Calculated properties

Task: estimate the LAK result for Ti3InB (Pm-3m).
Answer: average DOS within approximately ±0.2 eV of the Fermi level 0.641 states/eV per atom

Task: estimate the GGA-PBEsol result for Ti4Co7Ni (No. 10) (at 5 GPa).
Answer: calculated band gap 0.0 eV

Task: estimate the HSE06 hybrid DFT result for W2NiPt (No. 47).
Answer: average DOS within approximately ±0.2 eV of the Fermi level 0.457 states/eV per atom and average band velocity magnitude at E_F 5.290 10⁵ m/s

Q: What does GGA-PBEsol give for Hg4SeTe3 (Pm)?
A: The bulk modulus B is 43 GPa.